First-principles data

At the hybrid DFT (HSE06) level, the F_O–Zr_La center in hexagonal lanthanum oxide (charge -1, spin 1/2, on the O site with 6 La at a mean 2.73 Å, about C1 symmetry, nucleus: La with 7 O at 2.31 to 2.78 Å, 6.68 Å from the atom with the most spin) (remark: the cell is far too small for this state; the isotropic part lacks core polarization) shows an isotropic ¹³⁹La hyperfine coupling a of 19.4 MHz and an axial ¹³⁹La hyperfine coupling b (A∥ = a + 2b) of -0.30 MHz.